r2SCAN+rVV10 gives HfCl4 on chlorinated monoclinic HfO2(-111) with 2.3 terminal and 6.9 bridging Cl per nm² (adsorbed without dissociation, 0.76/nm²) a Q_Bader(adsorbate), net of -0.03 e and a ΔE_vac on adsorption of 0.71 eV. r2SCAN+rVV10 predicts that HNMe2 adsorbed on bare Ir(111) (coverage 0.98 per nm², intact) has a Q_Bader(adsorbate), net of 0.21 e and a change in work function on adsorption (ΔΦ) of -1.27 eV. r2SCAN+rVV10 predicts that thiophene adsorbed on bare Rh(111) (adsorbed without dissociation, 1.01/nm²) (remark: at best metastable, as a reacted form is lower in r2SCAN+rVV10) has a Q_Bader(adsorbate), net of -0.08 e and a change in work function on adsorption (ΔΦ) of -1.02 eV. r2SCAN+rVV10 predicts that CpH adsorbed on Ru(0001), with a full layer of H in fcc hollows (coverage 0.99 per nm², intact) has a Q_Bader(adsorbate), net of 0.06 e and a change in work function on adsorption (ΔΦ) of -0.37 eV. rev-vdW-DF2 gives CH3C(O)2CHC(CH)O(ads) on Mo(110) an adsorbate net charge from Bader charge analysis of -2.62 e, a ΔΦ (after minus before adsorption) at one adsorbate per 1.12 nm² of -0.45 eV and a highest harmonic vibrational frequency of the adsorbate of 3044 cm^-1. r2SCAN+rVV10 gives thiophene adsorbed on amorphous SiO2 with 4.1 Si-CH3 per nm² (coverage 0.69 per nm², intact) (remark: one small patch, and a learned potential made the glass) a Q_Bader(adsorbate), net of 0.03 e and a ΔE_vac on adsorption of 0.03 eV. r2SCAN+rVV10 gives tBuCOOH adsorbed on bare β-Mo2N(001) (adsorbed without dissociation, 0.69/nm²) (remark: the surface is metastable, as it has a lower form) a Q_Bader(adsorbate), net of -1.03 e and a change in work function on adsorption (ΔΦ) of -0.11 eV. r2SCAN+rVV10 predicts that N2H4 adsorbed on bare Cu(111) (coverage 1.14 per nm², intact) has a Q_Bader(adsorbate), net of 0.11 e and a change in work function on adsorption (ΔΦ) of -1.59 eV.